First-principles data

* amorphous indium gallium oxide with an atomic In:Ga ratio of 1:2, Ga atom (bonded to 4 O at 1.78 to 1.90 Å), defect-free quenched configuration #3: DFT-r2SCAN (remark: such values missed their lab check; a learned potential made the glass) quadrupole coupling C_Q of ⁷¹Ga -27.8 MHz, field-gradient asymmetry η 0.31
* amorphous gallium zinc oxide with an atomic Ga:Zn ratio of 5:1, Ga atom (bonded to 4 O; 3.76 Å from the defect) at interstitial H (charge -1; as a hydroxyl; nearest metals Ga at 2.4 Å, Ga at 2.5 Å, Ga at 2.6 Å, Ga at 2.6 Å and Ga at 2.9 Å): DFT-r2SCAN (remark: such values missed their lab check; a learned potential made the glass; metals trap two of the electrons; includes a lasting rearrangement of the glass) quadrupole coupling C_Q of ⁷¹Ga 16.0 MHz, field-gradient asymmetry η 0.79
* amorphous gallium zinc oxide with an atomic Ga:Zn ratio of 2:1, Ga atom (bonded to 4 O at 1.82 to 1.90 Å) (the 2nd highest in coupling of 4 such), defect-free quenched configuration #7: DFT-r2SCAN (remark: such values missed their lab check; a learned potential made the glass) quadrupole coupling C_Q of ⁷¹Ga 15.4 MHz, field-gradient asymmetry η 0.20